## Pnma Rh2Si(010) under a thin melt-quenched SiO2 layer, layer of 37 atoms per nm², mean of 2 samples, 80 Å² surface cell
DFT (r2SCAN) results
remark: a learned potential made the layer
mean Rh-O bond length between added atoms and substrate: 2.44 Å
mean Rh-Si bond length between added atoms and substrate: 2.50 Å
mean Si-O bond length between added atoms and substrate: 1.71 Å